Formula; Symmetry; Theory; Remark; Energy of formation [eV/atom]
Ta2Au3; P4/nmm; DFT-HSE06; -; -0.01
Ta2WCu; Fm-3m; RPA@PBEsol; doubtful: it includes the strain energy of another functional's geometry; 0.11
YZnNiSn2; I-4m2; DFT-HSE06; -; -0.41
GaSnSbTe4; R3m; rVV10; -; -0.17
Gd3ScO; Pm-3m; DFT-r2SCAN; not the ground state; -1.17
ordered PbSe0.5Te0.5; Pmmn; DFT-PBEsol; -; -0.41
Ag2BiAsO6; C2; DFT-PBEsol; -; -0.74
CsVN2; Fd-3m; DFT-r2SCAN; -; -0.96